Compound	Symmetry	System	Theory	Remark	Result
bare wurtzite ZnO(10-10)	-	reaction AlCl3 → AlCl2* + Cl* (dissociative adsorption), 1.34 nm² supercell	r²SCAN+rVV10	charges from the smooth valence density	QTAIM charge on the reacting Zn atom at the transition state 1.23 e; QTAIM charge on the reacting O atom at the transition state -1.41 e; QTAIM charge on the reacting Al atom at the transition state 2.43 e; QTAIM charge on the reacting Cl atom at the transition state -0.66 e
NH$_2$/NH-bearing β-Si$_3$N$_4$(0001) (6.0 and 6.0 per nm² respectively) after 4.0 exchanges per nm² of NH$_2$ for F	-	one impact of a neutral 25 eV Ar atom, normal incidence (θ = 0°), target point 0.1 Å from the highest Si atom, passing 0.54 Å from H 0.8 Å above the top and 0.95 Å from N at top level, slab held at 0 K, depth below the uppermost host atom (negative values above it)	r²SCAN molecular dynamics	the total energy wasn't well conserved; one trajectory, not a mean	projectile's kinetic energy 45.4 fs into the simulation 4.03 eV; projectile's kinetic energy 46.9 fs into the simulation 3.28 eV; projectile's kinetic energy 86.9 fs into the simulation 2.61 eV; projectile's kinetic energy 102.6 fs into the simulation 3.53 eV; projectile's kinetic energy 117 fs into the simulation 4.06 eV; projectile's kinetic energy 144 fs into the simulation 4.16 eV
stibnite Sb2S3	Pnma	Rh on Sb's site, on the 4c site with 5 S neighbours at a mean 2.70 Å	DD-RSH-CAM	this charge state isn't settled	distance between Rh and its nearest neighbor S in the +2 charge state 2.23 Å; displacement of Rh from the lattice site in charge state +2 0.45 Å; distance between Rh and its nearest neighbor S in the 0 charge state 2.23 Å; displacement of Rh from the lattice site in charge state 0 0.34 Å; distance between Rh and its nearest neighbor S in the -2 charge state 2.32 Å; displacement of Rh from the lattice site in charge state -2 0.38 Å
substitutionally Ta-doped HfS$_2$ (P-3m1, 2.08% of Hf sites, 3.1×10²⁰ cm⁻³)	-	non-SOC calculation, bulk layered phase, ordered array of charge-neutral dopants, undoped lattice constants from r2SCAN+rVV10	TASK on r²SCAN+rVV10 geometries	not checked against measurements	net magnetic moment per dopant 1 μ_B; on-site magnetic moment of tantalum 0.53 μ_B; moment carried by the atoms neighbouring tantalum -0.05 μ_B
monoclinic zirconium(IV) oxide	-	C in an interstitial position, net spin moment: 1 μB for charge +1, 0 μB for charge 0	r²SCAN	one charge is never the lowest (negative U); this method missed its lab check	(0/1+) level relative to the valence band maximum 2.87 eV; (0/1+) level's depth below the conduction band minimum 1.28 eV
pristine Mo(110) after an uptake of 7.2 F atoms nm⁻²	-	recoil ejection of MoF from the surface, MoF kicked as a unit along the outward surface normal, shared ligands included, bound by 10 Mo-Mo, 1 Mo-F and 2 F-Mo bonds, Mo 1.40 Å below the topmost atom, 0.84 nm² supercell, T = 0 K, one 9.206 eV recoil trajectory	r²SCAN molecular dynamics	-	potential energy gained by the system at time 14.59 fs 1.50 eV; potential energy gained by the system at time 30.01 fs 3.04 eV; potential energy gained by the system at time 47.19 fs 4.21 eV; potential energy gained by the system at time 65.82 fs 5.13 eV; potential energy gained by the system at time 90.7 fs 6.40 eV; potential energy gained by the system at time 120.12 fs 6.93 eV
tetragonal hafnium(IV) silicate	I4$_1$/amd	F-for-O substitution adjacent to a P-for-Si substitution, charge 0, atom: F with 2 Hf at 2.06 to 2.20 Å and 2 O at 2.38 to 2.46 Å, part of the defect	r²SCAN ΔSCF	such values missed their lab check, which had only other elements	F 1s core-level binding energy shift relative to substitutional F on the O site in charge state +1 -3.25 eV; initial-state contribution to the F 1s core-level shift relative to substitutional F on the O site in charge state +1 -2.89 eV; final-state screening term in ΔE$_B$(F 1s) relative to F_O(q = +1) -0.36 eV
amorphous 2:1:3 indium-gallium-zinc oxide	-	Zn atom (neighbours O at 1.86, 2.00, 2.05 and 2.06 Å; nearest metal Zn at 2.92 Å), defect-free quenched configuration #6	r²SCAN ΔSCF	not checked against measurements; a learned potential made the glass	Zn 2p BE shift vs. mean Zn BE of the defect-free film 0.31 eV
reaction Mo(CH3C(CH2)(CH3)N)((CH3)3CN)(N(CH3)2)2* → Mo((CH3)3CN)(N(CH3)2)2* + CH3C(CH2)(CH3)N* on Mo/Si-terminated tetragonal MoSi2(110)	-	-	optB88-vdW//rev-vdW-DF2	this method puts whole depositions too far uphill	ΔE$_{rxn}$ (species adsorbed separately) -1.32 eV
polar o-Hf$_{0.75}$Zr$_{0.25}$O$_2$ with 6.25% of the cations replaced by Ti	-	relaxed lattice parameters and positions (zero stress), one Hf$_{23}$Zr$_7$Ti$_2$O$_{64}$ SQS, no configurational averaging	r²SCAN	not checked against measurements	average high-frequency dielectric constant ε$_∞$ 4.91
c-diindium trioxide	-	C-for-O substitution adjacent to a Sn-for-In substitution, charge 0, spin 1/2, on the In site with 6 O at a mean 2.18 Å, about C1 symmetry, nucleus: In with 1 C at 2.15 Å and 5 O at 2.19 to 2.29 Å, 2.15 Å from the atom with the most spin	PBEsol on HSE06 geometries	the isotropic part lacks core polarization	¹¹⁵In isotropic hyperfine constant -143 MHz; ¹¹⁵In anisotropic HF coupling A$_{aniso}$ (A∥ = A$_{iso}$ + 2A_aniso) 5.81 MHz
clean InAs(110)	-	reaction Si2H6(g) → SiH3* + SiH3* (dissociative adsorption; SiH3 goes to the In atom and SiH3 to the As atom) at two bonded surface atoms (bare In and bare As), 1.57 nm² cell	transition-state theory on r²SCAN+rVV10	this method missed its lab check on barriers	common logarithm of the barrier-crossing frequency per free site, in s⁻¹, from the gas at 1 Torr and 400 °C -5.0; common logarithm of the barrier-crossing frequency per free site, in s⁻¹, from the gas at 1 Torr and 550 °C -3.7; common logarithm of the barrier-crossing frequency per free site, in s⁻¹, from the gas at 1 Torr and 700 °C -2.7; log10 of the rate constant in s⁻¹ from the adsorbed state at 400 °C 1.6; log10 of the rate constant in s⁻¹ from the adsorbed state at 550 °C 3.5; log10 of the rate constant in s⁻¹ from the adsorbed state at 700 °C 4.9
hexagonal yttrium	P6$_3$/mmc	(01$\bar{1}$2) cleavage, interlayer spacing 1.42 Å at the cleavage plane	r²SCAN	not checked against measurements; a lower, probably false magnetic state was set aside	work of cleavage into two relaxed (1×1) surfaces 2.16 J/m²; sum of the unrelaxed surface energies of the two cleavage faces (γ$_1$ + γ$_2$) 2.28 J/m²; peak tensile stress in unrelaxed cleavage 8.89 GPa; crack opening at the maximum of the traction–separation curve 1.00 Å; ideal work of separation per severed bond (no relaxation) 0.45 eV
HfO2	Pca21	Sc on Hf's site, charge +1, spin 1, about C1 symmetry, nucleus: Hf with 7 O at 2.02 to 2.25 Å, 2.25 Å from the atom with the most spin	PBEsol on HSE06 geometries	a lower, rearranged state exists; the electron may be partly the host's own; the isotropic part lacks core polarization	A$_{iso}$(¹⁷⁷Hf) -6.31 MHz; dipolar ¹⁷⁷Hf hyperfine coupling constant T (A∥ = a$_{iso}$ + 2T) 0.25 MHz
cubic aluminium	Fm$\bar{3}$m	Y diffusion via vacancies, substitutional on the Al site, paired with V_Al	RPBE on r²SCAN geometries	not checked against measurements	3D migration barrier 0.48 eV; highest saddle-point energy for solute jumps, relative to the most stable solute–vacancy pair 0.35 eV; solute–vacancy binding energy (positive = attractive) 0.14 eV
bismuth interstitial in amorphous NbN	-	initially placed in the largest voids and relaxed, averaged over sites	PBEsol on r²SCAN geometries	the same calculation in r2SCAN missed its lab check; a learned potential made the glass; a lower path may be missing; the glass settled further at some sites; other atoms move most in some hops; single hops understate the barrier to diffusion	energy barrier of the most facile single hop 3.06 eV; solution energy at the transition state of the lowest-barrier hop (bulk Bi reference) 5.28 eV
amorphous 2:1:1 indium-gallium-zinc oxide	-	O atom (of those within 4 Å) whose 1s level changes most at an O vacancy (charge 0)	r²SCAN ΔSCF	not checked against measurements; a learned potential made the glass; some sites may ionize in a larger cell; some sites include a lasting rearrangement of the glass	O 1s core-level shift (CLS) averaged over the 3 sites with 3 In as bonded neighbours and referenced to the mean O binding energy in the defect-free film -0.30 eV; mean core-level binding-energy shift ΔE$_B$ of O 1s (3 sites bonded to 3 In and 1 Zn, zero at the O average of the defect-free film) -0.10 eV; O 1s core-level shift (CLS) averaged over the 3 sites with 4 In as bonded neighbours and referenced to the mean O binding energy in the defect-free film 0.07 eV; avg. ΔBE(O 1s) (3 sites bonded to 1 In + 1 Ga + 2 Zn, vs. mean O BE of the defect-free film) 0.14 eV
bilayer of a-Al$_2$O$_3$ on top of a-InGa$_3$Zn$_2$O$_8$	-	Sn on Ga's site with added H (charge +2; 0.6 Å into the amorphous InGa3Zn2O8 from the interface; nearest its centre are O at 0.9 Å, Sn at 1.3 Å and H at 1.3 Å) in a stack	PBEsol on HSE06 geometries	atoms' shifts narrowly missed their lab check; one small model of the interface; includes a wider rearrangement of the stack; an unsure alignment	defect-induced initial-state Al 2p CLS of a single atom at 3.1 Å from the centre of the defect 0.19 eV; defect-induced initial-state O 1s CLS of a single atom at 3.2 Å from the centre of the defect 1.13 eV; defect-induced initial-state O 1s CLS of a single atom at 3.3 Å from the centre of the defect 0.21 eV; defect-induced initial-state O 1s CLS of a single atom at 3.5 Å from the centre of the defect 0.36 eV; defect-induced initial-state Al 2p CLS of a single atom at 3.6 Å from the centre of the defect 0.38 eV; defect-induced initial-state O 1s CLS of a single atom at 3.7 Å from the centre of the defect 0.20 eV
SnSSe (S-Sn-Se from the bottom) on ZrS$_2$ bilayer as its top layer slides from the AbC AbC into the AbC BcA stacking	-	atomic planes listed from the bottom, A/B/C for anions, layers strained to share one in-plane unit cell	rev-vdW-DF2	not checked against measurements; sensitive to the choice of valence shells	interlayer binding energy per unit area in AbC AbC stacking 18.21 meV/Å²; sliding barrier out of AbC AbC stacking 26.83 meV per unit cell; sliding barrier per unit area out of AbC AbC stacking 2.256 meV/Å²; sliding activation energy out of AbC BcA stacking 6.11 meV per unit cell; maximum interlayer shear stress for sliding out of AbC AbC stacking 438 MPa
germanium	-	C at a substitutional site adjacent to N at a substitutional site, ground-state structure at each charge state q	r²SCAN	-	lowest principal elastic dipole moment at charge -1 and E$_F$ = E$_v$ (positive sign: defect expands the lattice) -24.2 eV; middle of the three eigenvalues of the elastic dipole P, charge state q = -1, Fermi level pinned at the VBM, P > 0 for expansion -24.2 eV; highest elastic dipole principal value for the defect with charge -1, Fermi level at the top of the valence band (expansion positive) 0.1 eV
the gas-phase dissociative ionization e⁻ + ZrF3(NMe2) → ZrF2(NMe2)⁺ + F + 2 e⁻	-	-	CCSD(T)//ωB97X-D3(BJ)	not checked against measurements	thermodynamic threshold (T = 0 K) 13.37 eV
gaseous YCl3(py)	-	name: trichloro(pyridine)yttrium	ωB97M-V//ωB97X-D3(BJ)	not checked against measurements	first vertical ionization energy 10.67 eV; adiabatic IP 9.62 eV; EA (vertical) 0.88 eV; adiabatic EA 1.44 eV; vertical detachment energy of the anion 1.80 eV
gas-phase silylation reaction BBr$_3$ + SiHCl$_3$ → BBr$_2$SiCl$_3$ + HBr	-	-	ωB97X-D3(BJ)	-	distance between the B and Br atoms of the reacting bond in the first reactant 1.89 Å; B–Br Mayer bond order in the first reactant (reacting bond) 1.38; first reactant's Hirshfeld charge on boron 0.09 e; length of the reacting H–Si bond in the second reactant 1.47 Å; Mayer bond order (MBO) of the reactive H–Si bond in the second reactant 0.94
Mg diffusion along the coincidence interface of Mo(001) with TiN(001)	-	matched at 8:9 surface cells, rotated by 45°, TiN strained by -0.7% and -0.7%	PBEsol	the same calculation in r2SCAN missed its lab check; an idealized interface	energy penalty for substitutional occupancy by Mg relative to its most stable state there 0.00 eV; energy of the Mg_Mo–V_Mo pair relative to the most stable Mg state there 0.57 eV; relative energy of the Mg interstitial or interstitialcy, referenced to the most stable Mg state there 1.74 eV